Computed values

orthorhombic Ba2SiO4 (along: 0 0 1) was studied in r2SCAN+rVV10, where its ideal tensile strength equals 6.4 GPa and its critical tensile strain εc at peak stress equals 16 %.
Within r2SCAN+D4, Ta2Te (P4/nmm, #129) (along: 0 0 1) is found to have an ideal tensile strength of 1.9 GPa and a critical tensile strain εc at peak stress of 8 %.